compound & space group & system & method & remark & result \\
\hline
tetragonal Hf$_{5}$MoIr$_{4}$ intermetallic & P4/mmm, No. 123 & - & GGA-PBEsol & - & V/N 17 Å3/atom \\
MgTiF6 & R-3 & - & r²SCAN & - & V/N 13 Å3/atom \\
tetragonal La$_{3}$ScPt$_{4}$ intermetallic & P4/mmm, No. 123 & fixed Ca$_{3}$ScPt$_{4}$ cell & HSE & - & calculated band gap 0.0 eV \\
trigonal WTeO$_{6}$ & P3, No. 143 & - & DFT-LDA & doubtful: it includes the strain energy of another functional's geometry & energy relative to the R-3 ordering -4.581 meV atom⁻¹ \\
tetragonal CuPN$_{2}$ & I-42d, No. 122 & biaxially strained by -0.8% in the (100) plane & DD-PBE0 & - & calculated smallest valence-to-conduction band gap at the same k-point 3.544 eV \\
monoclinic Sr$_{3}$N$_{2}$ (strontium nitride) & C2/m, No. 12 & -3% [100] uniaxial strain & PET-OMat-S (machine-learned potential) & - & E$_{strained}$ − E$_{unstrained}$ 3.016 meV atom⁻¹; uniaxial normal stress (compression negative) -1.436 GPa \\
HfRuFeGe & F-43m & - & GGA-PBEsol & doubtful: two programs disagree under PBEsol & refractive index at 589 nm 4.354; k at 193 nm 2.285 \\
cubic Ti$_{2}$Ir$_{6}$B (titanium iridium boride) & Fm-3m, No. 225 & - & BEEF-vdW & - & ΔE$_{f}$ -0.7 eV atom⁻¹ \\
rhombohedral BiFeO3 & R3c & +2.25% shear strain between [1-100] and [0001] & DFT-LDA & - & calculated band gap 1.0 eV \\
LaAu2Zn2 & I4/mmm & - & GAM & - & calculated band gap 0.0 eV \\
rhombohedral Zr$_{4}$CrN$_{5}$ (zirconium chromium nitride) & R-3m, No. 166 & +2.4% [0001] uniaxial strain & TASK & - & DOS near E$_{F}$ (about ±0.2 eV) 0.305 states/eV per atom; DOS spin polarization near E$_{F}$ -3.53 %; largest local spin magnetic moment μ$_{spin}$ 2.819 Bohr magnetons \\
In$_{3}$Ga$_{3}$Se$_{4}$Te$_{2}$ & - & 2D slab & PBEsol+D3(BJ) & - & calculated band gap 1.3 eV \\
monoclinic GaAl$_{6}$NAs$_{6}$ & Cm, No. 8 & -2.4% [100] uniaxial strain & GGA-PBEsol & - & calculated band gap 0.4 eV \\
PtAu3Cu2Al10 & Amm2 & - & EAM (force field) & doubtful: it relaxed to a cell whose proportions differ from the given one's by over 8% & V/N 16 Å3/atom \\
monoclinic MgPb$_{2}$SnTe$_{4}$ (magnesium lead tin telluride) & P2/m, No. 10 & - & HSE & doubtful & CBM effective mass 0.22 m_0 \\
rhombohedral In$_{2}$Al$_{5}$P$_{6}$As & R3m, No. 160 & - & r²SCAN & - & unit cell dimension a 3.975 Å; c-axis length 68.24 Å; mass per unit volume 3.337 g/cc; average nearest-neighbor distance 2.391 Å \\